Computed values

ScV4N5 (P4/mmm, #123)
functional: DFT (PBEsol)
calculated bandgap energy: 0.00 eV

CrHf2CN2 (P3m1), (11-20) surface, 9.5 Å film
functional: DFT (PBEsol)
work function φ: 3.54 eV

NbW2S5Se (Cm, #8), free-standing 2D crystal, 1L
functional: MS2
electronic density of states near the Fermi level (within about 0.2 eV): 0.385 states/eV per atom

TiIrSi2 (Pmc21), (010) surface, 9.3 Å film
functional: r2SCAN meta-GGA
electronic density of states near the Fermi level (within about 0.2 eV): 0.614 states/eV per atom

Ba3NP (Pm-3m, #221)
functional: DFT (PBEsol)
volume per atom: 29.9 Å3/atom

hexagonal diamond Si (P63/mmc), (0001) surface, 12.7 Å film, hydrogen-capped
functional: DFT (PBE)
E_vac − E_CBM: 3.82 eV

TiSnS3Se (P3m1), Zr substituting for Sn, 1 in 4
functional: r2SCAN+rVV10
remark: doubtful: it includes the strain energy of another functional's geometry
ΔE_sub: -3.10 eV

CsNC(010) (Amm2, #38), slab thickness = 14.4 Å
functional: DFT-LDA
ionisation energy: 5.92 eV

marcasite FeTe2 (Pnnm), neutral Fe vacancy, 24-atom cell
functional: DFT (PBE)
electronic density of states near the Fermi level (within about 0.4 eV): 0.485 states/eV per atom
spin polarisation of the electronic states near the Fermi level: -4.68 %
largest atomic spin magnetic moment: 0.125 μ_B

WTaSe2Te2 (P3m1, #156), point defect Sb_Se (next to 3 W), 1-in-8 replacement
functional: r2SCAN meta-GGA
remark: doubtful
electronic density of states near the Fermi level (within about 0.4 eV): 0.464 states/eV per atom

TaAsP(010) (C2/m, #12), slab thickness = 8.3 Å
functional: DFT (PBEsol)
work function φ: 4.65 eV

Li5Al4 (P-3m1), (10-10) surface, 3.8 Å film
functional: PBE+D3(BJ)
work function φ: 2.46 eV

NaBiSe2 (R3m), neutral Se-on-Bi antisite, 32-atom cell
functional: DFT (PBEsol)
mean outward displacement of first-shell atoms from the defect site: -0.073 angstrom
maximum host-atom displacement Δr_max: 0.142 angstrom

cubic perovskite strontium ferrate(IV)
functional: DFT (PBEsol)
volume per atom: 10.9 Å3/atom

ReSSe (P-3m1, #164), free-standing 2D crystal, thickness of 4 layers
functional: optB88-vdW
electronic density of states near the Fermi level (within about 0.2 eV): 0.692 states/eV per atom

Fe2Co5(100) (C2/m, #12), slab thickness = 3.9 Å
functional: DFT-LDA
work function φ: 4.37 eV

Be5Hf (P6/mmm), neutral Be-on-Hf antisite, 54-atom cell, Be-rich
functional: r2SCAN meta-GGA
remark: doubtful: it includes the strain energy of another functional's geometry
formation energy: 1.37 eV

LiCa (P4/mmm, #123)
functional: DFT (PBEsol)
calculated density: 1.276 g cm⁻³
⟨dNN⟩: 3.413 angstrom
average bond length from Ca to its 12 closest atoms: 3.588 angstrom
average bond length from Li to its 12 closest atoms: 3.588 angstrom

InGaSSe (R3m, #160), free-standing 2D crystal, thickness of 4 layers
functional: PBE+D3(BJ)
remark: doubtful
E_vac − E_CBM: 4.04 eV

In4PAsSb2 (R3m), neutral P-on-Sb antisite (site 2 of 2), 32-atom cell, from the pure elements
functional: PET-OMat-S (machine-learned potential)
formation energy: -0.20 eV

MgO (magnesium oxide) (Fm-3m, #225)
functional: r2SCAN0
calculated largest Eg near the Fermi energy: 7.819 eV
calculated ε(lowest unoccupied) − ε(highest occupied): 7.819 eV
measured: band gap 7.7 eV (direct, optical)

MgCdS2 (P3m1), neutral S interstitial, 36-atom cell
functional: DFT-LDA
maximum host-atom displacement Δr_max: 1.059 angstrom

Co5Ni (P2/m, #10)
functional: DFT (PBEsol)
lattice parameter a: 4.252 angstrom
b-axis lattice constant: 2.442 angstrom
cell parameter along the c axis: 5.995 angstrom
calculated density: 9.427 g cm⁻³
⟨dNN⟩: 2.435 angstrom
conventional unit cell angle β: 90.26 deg

Cu4BiAsP2S4 (Pm, #6)
functional: PET-MAD-S 1.6 (machine-learned potential)
incompressibility: 70 GPa